r²SCANh run on La2LuO4Cl (P4/mmm) finished: net magnetic moment μ = 0.00 μB/atom
DFT (r2SCAN) run on Fr2TlBr5 (P4/mmm) finished: net magnetic moment μ = 0.00 μB/atom
DFT (r2SCAN) run on NaAu₄In₄ intermetallic (I4/m) finished: net magnetic moment μ = 0.00 μB/atom
DFT (r2SCAN) run on rubidium potassium sulfide (RbKS) (Pnma) finished: net magnetic moment μ = 0.00 μB/atom
r²SCAN+rVV10 run on lithium rhodium silicide (Li₃RhSi) (R3m) finished: net magnetic moment μ = 0.00 μB/atom
DFT (PBE) run on zincblende calcium telluride finished: net magnetic moment μ = 0.00 μB/atom
r²SCAN+rVV10 run on sodium tin selenide (Na₂SnSe₃) (Cc) finished: net magnetic moment μ = 0.00 μB/atom
r²SCAN+rVV10 run on Tl₃AsI₆ (Fm3̄m) finished: net magnetic moment μ = 0.00 μB/atom
DFT (r2SCAN) run on HfZrBe2B2 (Pmmm) finished: net magnetic moment μ = 0.00 μB/atom
DFT (r2SCAN) run on Mn₆PdBi₆ intermetallic (P6̄2m) finished: net magnetic moment μ = 1.84 μB/atom
rev-vdW-DF2 run on KAs₄O₆Br (P6/mmm) finished: net magnetic moment μ = 0.00 μB/atom
DFT (PBE) run on barium calcium tin sulfide (BaCaSnS₄) (Ama2) finished: net magnetic moment μ = 0.00 μB/atom
hybrid DFT (HSE06) run on Lu₂O(SeO₃)₂ (P4₂/ncm) finished: net magnetic moment μ = 0.00 μB/atom
DFT (r2SCAN) run on Sc₅As₃P (P6₃/mcm) (remark: the magnetic order is undecided) finished: net magnetic moment μ = 0.16 μB/atom
DFT (r2SCAN) run on lanthanum manganese iron oxide (La₂MnFeO₆) (P2₁/c) finished: net magnetic moment μ = 0.00 μB/atom
DFT (r2SCAN) run on cesium indium hydride (Cs₂InH₃) (P6₃mc) finished: net magnetic moment μ = 0.00 μB/atom